First-principles data

formula & symmetry & method & result \\
\hline
Cs3KOs2O8 & P-3m1 & r2SCAN meta-GGA & Cs 5p orbital occupancy per atom 5.9; Cs 5p-band center vs. VBM (occupied states) -8.81 eV; K 3p orbital occupancy per atom 6.0; K 3p-band center vs. VBM (occupied states) -13.77 eV; Os 5d orbital occupancy per atom 5.1; Os 5d-band center vs. VBM (occupied states) -6.00 eV \\
La2ZrCu & Cmmm & r2SCAN meta-GGA & smallest copper–copper separation d_min 2.58 Å; shortest Zr–Cu distance 2.75 Å; shortest La–Cu distance 2.95 Å \\
TaAl & Cmmm & r2SCAN meta-GGA & modulus of elasticity in shear 67.3 GPa; Young's modulus (Y) 178 GPa; lateral contraction ratio ν 0.32; ρ 10.4 g/cc; K 166 GPa; A_U 8.1 \\
MgMn6(PO4)6 & P1 & r²SCAN+U & net magnetization 0.7 μB per atom \\
La2Cu2Au3 & Cmcm & r2SCAN meta-GGA & La 5d orbital occupancy per atom 2.3; centroid of the occupied La 5d PDOS (E_F = 0) -2.82 eV; La 4f orbital occupancy per atom 0.2; centroid of the occupied La 4f PDOS (E_F = 0) -2.45 eV; Cu 3d orbital occupancy per atom 9.8; centroid of the occupied Cu 3d PDOS (E_F = 0) -2.68 eV \\
HfTi6Sn6 & P6/mmm & r2SCAN meta-GGA & PDOS(E_F) of hafnium 5d orbitals per eV per atom of Hf 0.79; PDOS(E_F) of titanium 3d orbitals per eV per atom of Ti 0.70; PDOS(E_F) of tin 5s orbitals per eV per atom of Sn 0.014; PDOS(E_F) of tin 5p orbitals per eV per atom of Sn 0.14 \\
LaCoSi & P4/nmm & r²SCAN+rVV10 & PDOS(E_F) of lanthanum 5d orbitals per eV per atom of La 0.32; PDOS(E_F) of lanthanum 4f orbitals per eV per atom of La 0.036; PDOS(E_F) of cobalt 3d orbitals per eV per atom of Co 0.28; PDOS(E_F) of silicon 3p orbitals per eV per atom of Si 0.18 \\
C15H10MnO7 & C2/c & HSE06 hybrid DFT & theoretical lowest direct bandgap 2.59 eV \\
V2Ni9Ga & P4/mmm & r2SCAN meta-GGA & reflectance (λ = 450 nm) 67 %; reflectance (λ = 550 nm) 68 %; reflectance (λ = 633 nm) 70 %; reflectance (λ = 650 nm) 70 % \\
AuSe6Cl2 & P-1 & r²SCAN+rVV10 & electron DOS effective mass 4.2 mₑ; effective density of states at the conduction band edge at 300 K 2.1e+20 cm^-3; spacing of the two lowest conduction bands in the spin channel of the CBM 0.72 eV; effective mass of holes 3.5 mₑ; DOS effective mass m*_DOS (holes) 6.8 mₑ; effective density of states in the valence band at 300 K 4.5e+20 cm^-3 \\
TlAg3Cl2F6 & C2/m & HSE06 hybrid DFT & maximum absolute local magnetic moment on Ag (atomic-sphere integration) 0.43 μB; maximum absolute local magnetic moment on Cl (atomic-sphere integration) 0.23 μB \\
BaSr2In4 & Immm & r2SCAN meta-GGA & wavelength of the reflectance dip 740 nm; R at the reflectance dip 54 % \\
Ti2CoPt & P4/mmm & r2SCAN meta-GGA & incompressibility 172 GPa \\
V2Co3Zn2 & R-3m & r2SCAN meta-GGA & average volume per atom 13 Å^3/atom \\
Sr2MnF6 & P4_2/mnm & r²SCAN+U & electron effective mass m* 0.56 mₑ \\
ordered Zr0.5Ti0.5Ni & R-3m & r2SCAN meta-GGA & Zr 4d orbital occupancy per atom 3.2; centroid of the occupied Zr 4d PDOS (E_F = 0) -2.38 eV; Ti 3d orbital occupancy per atom 2.9; centroid of the occupied Ti 3d PDOS (E_F = 0) -2.18 eV; Ni 3d orbital occupancy per atom 8.8; centroid of the occupied Ni 3d PDOS (E_F = 0) -2.51 eV \\
CuPd2F11 & Ibam & r²SCAN+rVV10 & E_f -1.3 eV per atom \\
Sc2Rh5B4 & Fmmm & r2SCAN meta-GGA & mean atoms-in-molecules (AIM) charge on Sc 1.69 e; mean atoms-in-molecules (AIM) charge on Rh -0.62 e; mean atoms-in-molecules (AIM) charge on B -0.07 e \\
BaPdH2Cl8 & P-1 & HSE06 hybrid DFT & theoretical energy gap 2.5 eV \\
MgFe3Ru3P4 & P-6m2 & r2SCAN meta-GGA & ω_p 1.74 eV; RMS Fermi velocity 1.99 ×10⁵ m/s; ρλ 35.5 ×10⁻¹⁶ Ω m²; smallest principal plasma frequency 1.55 eV; Drude plasma energy (maximum over directions) 2.06 eV; resistivity–mean free path product along the best axis 24.5 ×10⁻¹⁶ Ω m² \\
BaCoTe2O8 & C2/m & r²SCAN+U & electron DOS effective mass 0.53 mₑ; effective density of states at the conduction band edge at 300 K 9.8e+18 cm^-3; spacing of the two lowest conduction bands in the spin channel of the CBM 1.19 eV; effective mass of holes 31 mₑ; DOS effective mass m*_DOS (holes) 19 mₑ; effective density of states in the valence band at 300 K 2.1e+21 cm^-3 \\
YZn6Ga6 & Immm & r2SCAN meta-GGA & Y 4d orbital occupancy per atom 2.5; centroid of the occupied Y 4d PDOS (E_F = 0) -2.86 eV; Zn 3d orbital occupancy per atom 9.9; centroid of the occupied Zn 3d PDOS (E_F = 0) -8.21 eV; Ga 4s orbital occupancy per atom 1.4; centroid of the occupied Ga 4s PDOS (E_F = 0) -6.46 eV \\
Zn3SiAs4 & Pmn2_1 & r2SCAN meta-GGA & centroid of the occupied As 4p PDOS (E_F = 0) -2.38 eV \\
TcI2F2 & Immm & r²SCAN+rVV10 & E_f -1.2 eV per atom \\